First-principles data

Zr2Pd3NiAl2 [P3m1], (11-20) surface, 8.4 Å film
functional: r²SCAN
surface energy: 1.87 J/m²

La$_{8}$RhGe$_{5}$ [I$\bar{4}$], neutral N interstitial defect (N$_\text{i}$), 28-atom host supercell
functional: LDA
density of states within about 0.4 eV of the Fermi level: 0.610 states/eV per atom

Ba$_{2}$LaYSe$_{4}$ [P2/m]
functional: r²SCAN
density of states within about 0.4 eV of the Fermi level: 0.398 states/eV per atom

Cd$_{7}$HgS$_{4}$Se$_{4}$ [P1], neutral S vacancy (V$_\text{S}$) (site 2 of 4), supercell size: 32 atoms, reference: pure elements
functional: HSE06
remark: doubtful: it includes the strain energy of another functional's geometry
formation energy: 2.27 eV

Fe$_{4}$ZnGa [C2/m]
functional: HSE06
density of states within about 0.2 eV of the Fermi level: 0.291 states/eV per atom
spin polarisation near the Fermi level: -20.78 %
largest spin moment on one atom: 2.769 μB

4H-Ag [P63/mmc], Mg substituting for Ag (site 1 of 2), 1 in 48
functional: r²SCAN
lattice constant a: 2.901 Å
lattice constant c: 9.507 Å
mean distance from the doped site to its 12 nearest neighbours: 2.903 Å
change in volume per atom: 0.092 %

La$_{2}$Mn$_{3}$RhP$_{4}$ [P$\bar{4}$m2], Cu at the Mn position (Cu$_\text{Mn}$) (site 3 of 3), 1 of 9 replaced
functional: WC
remark: doubtful: the result may owe much to the strain of another method's geometry
spin polarisation near the Fermi level: -1.38 %
largest spin moment on one atom: 2.379 μB

TlGaSe$_{2}$ [I4/mcm], (100) surface plane, film 8.0 angstroms in thickness
functional: LDA
remark: doubtful: it includes the strain energy of another functional's geometry
surface energy: 0.26 J/m²

MgSc$_{3}$Ru$_{2}$Ir$_{2}$Zn$_{4}$ [Cm]
functional: PET-OMat-S (machine-learned potential)
transverse speed of sound in a polycrystal: 2.348 km/s
elastic Debye temperature: 311.6 K

Y$_{2}$IrSi$_{2}$ [C2/m], (010) surface plane, film 4.2 angstroms in thickness
functional: r²SCAN
density of states within about 0.2 eV of the Fermi level: 0.756 states/eV per atom

HfPd$_{12}$In$_{3}$ [P4/mmm], Pt at the Pd position (Pt$_\text{Pd}$) (site 2 of 5), 1 of 24 replaced
functional: PBEsol
substitution energy: 0.07 eV

SrNbO$_{3}$ [Pnma], (001) surface plane, film 5.7 angstroms in thickness
functional: PBEsol
surface energy: 1.28 J/m²

TiIrO$_{4}$ [I4$_{1}$md], (110) surface plane, film 4.6 angstroms in thickness
functional: LDA
density of states within about 0.2 eV of the Fermi level: 0.808 states/eV per atom

TiCo5 [Cmmm]
functional: PBEsol
remark: without LO-TO splitting
highest zone-center phonon: 290 cm⁻¹

Co3CuAl4 [P4/mmm], (110) surface, 10.0 Å film
functional: LDA
work function: 5.05 eV

CaNi$_{3}$Al$_{2}$ [P6/mmm], neutral Ca vacancy (V$_\text{Ca}$), supercell size: 36 atoms, reference: pure elements
functional: HSE06
remark: doubtful: it includes the strain energy of another functional's geometry
formation energy: 2.09 eV